formula	space group	system	functional	remark	midgap formation energy [eV]
cubic Ba2AlNbO6	Fm-3m	substitutional K impurity at the Ba site (KBa), in the growth that favours it most	r2SCAN with HSE06 band edges	-	0.26
Y2TeSe2	Immm	Fe on Y's site, in the growth that favours it most	r2SCAN+rVV10 with HSE06 band edges	-	1.65
tetragonal YOF	-	substitutional S impurity at the F site (SF), in the growth that favours it most	r2SCAN with HSE06 band edges	-	1.28
monoclinic K3NaTh2O6	C2/c	Na vacancy (VNa), in the growth that favours it most	r2SCAN with HSE06 band edges	further charges may be stable	0.76